Simulation summary

Formula, Symmetry, System, Theory, Electron work function [eV]
HfGe(111) slab, Cmcm, -, r2SCAN, 4.19
NiCu2Au5(110) slab, Pbam, no spin, r2SCAN, 4.92
YTi3TaN5, Pmmn, (103) surface, PBEsol, 3.05
V2Re(211) slab, I4/mmm, -, LDA, 4.36